Crystal & Case & Theory & Remark & Band position (harmonic approximation) [1/cm] & Harmonic wavenumber ν̃ of the deuterated analogue (D instead of H) [1/cm] \\
\hline
(101) surface of α-cristobalite SiO$_2$ with 4.9 Q³ silanols/nm² & band of the O-H stretch of weakly hydrogen-bonded OH bonded to Si (one mode per cell) at the reacting site before the step O-SiMe3* + InMe3 → O-InMe2* + SiMe4 (earlier: SiMe3(NMe2) binds at O-H and loses NMe2 as HNMe2), 1.6 nm² surface cell & r2SCAN+rVV10 & such values missed their lab check in r2SCAN+rVV10 & 3760 & 2739 \\